1. cubic Sc-Nb-Mn-Fe compound ScNbMnFe [F-43m]: GGA-PBEsol density of states within about 0.4 eV of the Fermi energy 1.001 states/eV per atom, spin polarization around the Fermi energy -23.70 %, maximum spin magnetic moment on a single atom 0.368 μ_B
2. Ag9Cu3Sn4 [Pm], -3% biaxial strain in the (010) plane: LDA density of states within about 0.4 eV of the Fermi energy 0.254 states/eV per atom
3. orthorhombic Ti-Mn-Co compound Ti6MnCo [Cmmm]: LDA density of states within about 0.4 eV of the Fermi energy 1.301 states/eV per atom
4. trigonal Ru-Al-Co compound Ru3Al2Co7 [P3m1]: r²SCAN density of states within about 0.4 eV of the Fermi energy 0.902 states/eV per atom, spin polarization around the Fermi energy -32.88 %, maximum spin magnetic moment on a single atom 1.945 μ_B
5. cubic Ba2CoPO6 [Fm-3m], NSP calculation: LDA density of states within about 0.4 eV of the Fermi energy 0.732 states/eV per atom
6. orthorhombic sodium cobalt selenide (Na2CoSe2) [Ibam], ↑↑ spin arrangement: BEEF-vdW density of states within about 0.4 eV of the Fermi energy 0.647 states/eV per atom, spin polarization around the Fermi energy -57.37 %, maximum spin magnetic moment on a single atom 2.114 μ_B
7. tetragonal lutetium nickel silicide (LuNi2Si3) [I4/mmm]: MS1 density of states within about 0.4 eV of the Fermi energy 0.450 states/eV per atom
8. cubic zinc selenide (Zn9Se8) [Fm-3m], at the lattice parameters of Co9Se8: HSE06 density of states within about 0.4 eV of the Fermi energy 0.124 states/eV per atom
9. orthorhombic Hf2ZrGeS8 [Cmmm]: GGA-PBEsol density of states within about 0.4 eV of the Fermi energy 0.266 states/eV per atom
10. Co5Pb [Cmmm], spins ferromagnetic: GGA-PBEsol density of states within about 0.4 eV of the Fermi energy 1.230 states/eV per atom, spin polarization around the Fermi energy -53.34 %, maximum spin magnetic moment on a single atom 1.496 μ_B
11. rhombohedral Sn5Si2C7 [R3m]: TM density of states within about 0.4 eV of the Fermi energy 0.251 states/eV per atom
12. monoclinic copper tin antimonide (CuSn2Sb3) [Cm], under biaxial strain of +1% in the (001) plane: HSE06 density of states within about 0.4 eV of the Fermi energy 0.134 states/eV per atom
13. trigonal NbW3SSe7 [P3m1]: rev-vdW-DF2 density of states within about 0.4 eV of the Fermi energy 0.249 states/eV per atom
14. LiNbCoAl [P-43m]: LAK density of states within about 0.4 eV of the Fermi energy 0.512 states/eV per atom
15. IrNi12Ga3 [P4/mmm]: r²SCAN density of states within about 0.4 eV of the Fermi energy 0.808 states/eV per atom, spin polarization around the Fermi energy -36.98 %, maximum spin magnetic moment on a single atom 0.741 μ_B
16. WMoRuCo5 [C2], -2.4% uniaxial strain along [010], other dimensions held: HSE06 density of states within about 0.4 eV of the Fermi energy 0.468 states/eV per atom, strain energy per atom 11.94 meV/atom, uniaxial normal stress (compression negative) -14.18 GPa
17. tetragonal Cr-Pd-Au compound CrPd9Au2 [I4/mmm]: GGA-PBEsol density of states within about 0.4 eV of the Fermi energy 1.252 states/eV per atom, spin polarization around the Fermi energy 22.15 %, maximum spin magnetic moment on a single atom 2.775 μ_B
18. orthorhombic Si3NbO8 [Cmmm]: LDA density of states within about 0.4 eV of the Fermi energy 0.109 states/eV per atom
19. tetragonal Ni-Al-Sn compound Ni9AlSn2 [I4/mmm], ordering with I4/mmm symmetry, 56% of pairs unlike: r²SCAN density of states within about 0.4 eV of the Fermi energy 0.693 states/eV per atom, spin polarization around the Fermi energy -30.34 %, maximum spin magnetic moment on a single atom 0.234 μ_B
20. hexagonal La-Ga-Al-Sn compound La2GaAl2Sn [P-6m2], ordering with P-6m2 symmetry, 25% of pairs unlike: GGA-PBEsol density of states within about 0.4 eV of the Fermi energy 0.525 states/eV per atom
21. monoclinic Mn-Co-Pt-Ni compound Mn2Co3Pt4Ni3 [P2/m], under biaxial strain of +1.5% in the (001) plane: GGA-PBEsol density of states within about 0.4 eV of the Fermi energy 1.301 states/eV per atom, spin polarization around the Fermi energy -20.80 %, maximum spin magnetic moment on a single atom 3.242 μ_B, strain energy per atom 3.890 meV/atom, mean biaxial stress (tension positive) 3.418 GPa
22. trigonal Ta4V6GeSi [P-3m1], under biaxial strain of +2% in the (0001) plane: WC density of states within about 0.4 eV of the Fermi energy 1.133 states/eV per atom
23. monoclinic Mg2Ge3ZnS6 [P2/m], at a pressure of 9 GPa: r2SCAN+rVV10 density of states within about 0.4 eV of the Fermi energy 0.051 states/eV per atom
24. orthorhombic Sn2BiAsSe5 [Cmc21]: GGA-PBEsol density of states within about 0.4 eV of the Fermi energy 0.202 states/eV per atom
25. orthorhombic Nb-Mo-Al compound Nb3MoAl4 [Amm2]: r²SCAN density of states within about 0.4 eV of the Fermi energy 0.674 states/eV per atom
26. trigonal Hf3Ta2Se9Te [P3m1]: r2SCAN+rVV10 density of states within about 0.4 eV of the Fermi energy 0.305 states/eV per atom
27. tetragonal Fe2TeS6 [P42/mnm], at a pressure of 15 GPa: AM05 density of states within about 0.4 eV of the Fermi energy 0.660 states/eV per atom, spin polarization around the Fermi energy -10.69 %, maximum spin magnetic moment on a single atom 0.995 μ_B
28. Y3P2Bi [P-3m1], at 1 GPa: r²SCAN density of states within about 0.4 eV of the Fermi energy 0.208 states/eV per atom
29. cubic silver chromium manganese selenide (AgCr4MnSe8) [F-43m], under biaxial strain of -2.4% in the (001) plane: r²SCAN density of states within about 0.4 eV of the Fermi energy 0.233 states/eV per atom, spin polarization around the Fermi energy 76.51 %, maximum spin magnetic moment on a single atom 4.101 μ_B
30. monoclinic barium calcium yttrium oxide (BaCaY2O8) [Cm]: GGA-PBEsol density of states within about 0.4 eV of the Fermi energy 0.799 states/eV per atom
31. trigonal Ga5B3N7P [P3m1]: r²SCAN density of states within about 0.4 eV of the Fermi energy 0.094 states/eV per atom
32. hexagonal Nb-Cr-Fe compound Nb2CrFe3 [P63/mmc], uniaxial [0001] strain of -1.2%: GGA-PBEsol density of states within about 0.4 eV of the Fermi energy 1.358 states/eV per atom, spin polarization around the Fermi energy -11.02 %, maximum spin magnetic moment on a single atom 0.659 μ_B, strain energy per atom 1.619 meV/atom, uniaxial normal stress (compression negative) -3.211 GPa